Simulation summary

Calculations on H5Se (#8) with r²SCAN+rVV10 yield a nearest-neighbour spacing d(H–H) of 0.74 angstrom and a dNN(H–Se) of 1.47 angstrom.

With r²SCAN, we obtain for PaNpO4 (#166) a dNN(Pa–O) of 2.20 angstrom and a dNN(Np–O) of 2.43 angstrom.

With r²SCAN, we obtain for β-iron monoboride (#62) a nearest-neighbour spacing d(B–B) of 1.78 angstrom and a dNN(Fe–B) of 2.14 angstrom.

With r²SCAN, we obtain for LaPt2O4 (#88) a dNN(Pt–O) of 2.01 angstrom and a dNN(La–O) of 2.45 angstrom.